scandium aluminum nitride (Sc₅AlN₆) (C2/m, No. 12), carbon dopant on a nitrogen site (next to 1 Al and 5 Sc), 8.33% C | DFT-PBE | a-axis lattice constant: 16.41 Å | b lattice parameter: 3.158 Å | c-axis lattice parameter: 5.480 Å | ⟨dNN⟩ (dopant site, 6-fold coordination): 2.241 Å | ΔV_atom/V_atom: 0.970 %
tantalum vanadium boride (TaV₂B₆) (R3̄m, No. 166) | rev-vdW-DF2 | E_f: -0.72 eV/atom
aluminum gallium arsenide (AlGaAs₂) (P3m1, No. 156) | HSE06@PBE | theoretical minimum direct band gap: 1.424 eV
Be₆Te₅Se (Cm, No. 8) | DFT (LDA) | atomic volume: 20.7 Å^3/atom
FeCo2 (P-3m1), (0001) surface, 12.1 Å film | PBE+D2 (remark: doubtful: it includes the strain energy of another functional's geometry) | E_surf: 3.03 J m-2
hexagonal La2O3 (P-3m1), (11-20) surface, 3.9 Å film | DFT-PBEsol | E_surf: 0.92 J m-2
perovskite CaMnO₃ (100) (Pnma, No. 62), 8.0 Å film | DFT-r2SCAN (remark: not the ground state; doubtful: it includes the strain energy of another functional's geometry) | E_surf: 1.33 J m-2
copper indium selenide (CuInSe₂) (R3m, No. 160), (112̄0) surface plane, 4.2 Å film | DFT-PBE | EA: 4.10 eV [measured: CuInSe2 (chalcopyrite, I-42d): electron affinity 4.7 eV]
HfZrS2Te2, neutral Te vacancy (next to 1 Hf and 2 Zr) in a sheet, 36-atom cell | DFT-HSE06 (remark: doubtful) | EA: 4.47 eV
C49 TiSi₂ (Cmcm, No. 63), gallium dopant on a silicon site (12-fold site), 12.5% Ga | DFT (LDA) | electronic DOS in a window of about ±0.4 eV centered on the Fermi energy: 0.276 states/eV per atom
intermetallic Co₄Pd₃ (C2/m, No. 12), copper dopant on a palladium site (site 2 of 2), 11.1% Cu | DFT-PBEsol | cell spin magnetic moment: 23.43 Bohr magnetons | largest atomic spin magnetic moment: 1.831 Bohr magnetons
indium gallium aluminum nitride (InGaAlN₃) (P2₁, No. 4), (100) surface plane, 4.9 Å film | HSE06@PBE | theoretical minimum direct band gap: 1.935 eV
molybdenum rhenium sulfide (MoReS₄) (Cm, No. 8) | optB88-vdW | electronic DOS in a window of about ±0.2 eV centered on the Fermi energy: 0.502 states/eV per atom
MgAl5 (C2/m), (010) surface, 8.8 Å film | DFT-PBEsol | average nearest-neighbor distance: 2.758 Å | film thickness (nucleus to nucleus): 7.431 Å | shortest interatomic contact: 2.707 Å
CoNi4 (C2/m), (001) surface, 5.2 Å film | DFT-PBEsol | electronic DOS in a window of about ±0.2 eV centered on the Fermi energy: 1.542 states/eV per atom | spin polarization near EF: -76.61 % | largest atomic spin magnetic moment: 1.688 Bohr magnetons
calcium zinc antimonide (CaZn₂Sb₂) (P3̄m1, No. 164), (112̄0) surface plane, 6.6 Å film | DFT (LDA) | E_vac − E_VBM: 4.01 eV
Sn₄SSe₇, atomically thin sheet | DFT-r2SCAN (remark: doubtful) | EA: 5.36 eV
rock-salt YN (Fm-3m), (110) surface, 5.2 Å film | SCAN | vacuum work function: 2.78 eV
WMoTe4 (P-6m2) | optB88-vdW | atomic volume: 27.3 Å^3/atom
Be₄Se₃S (P4̄3m, No. 215), neutral beryllium vacancy, 64-atom cell, from the pure elements | DFT (LDA) (remark: doubtful: it includes the strain energy of another functional's geometry) | E_form: 3.88 eV
A15 Ta₃Ge | DFT-PBE | a-axis lattice constant: 5.177 Å | mass per unit volume: 14.73 g/cm^3 | average nearest-neighbor distance: 2.665 Å | mean nearest-neighbour (NN) distance of germanium for a coordination number of 12: 2.894 Å [measured: Ta3Ge (Fe3P type, I-4): density 14.83 g/cm³ (X-ray density, X-ray powder diffraction)]
lanthanum yttrium aluminum oxide (LaYAl₂O₆) (R32, No. 155) | HSEsol | theoretical band gap: 6.17 eV
SnGeSi2O8 (Pm) | DFT-r2SCAN | a-axis lattice constant: 4.355 Å | b lattice parameter: 2.863 Å | c-axis lattice parameter: 8.863 Å | lattice angle β of the conventional cell: 90.11 deg
intermetallic AgAl (P3m1, No. 156), lithium dopant on a silver site (site 1 of 4), 1 in 16 | DFT-r2SCAN | electronic DOS in a window of about ±0.4 eV centered on the Fermi energy: 0.309 states/eV per atom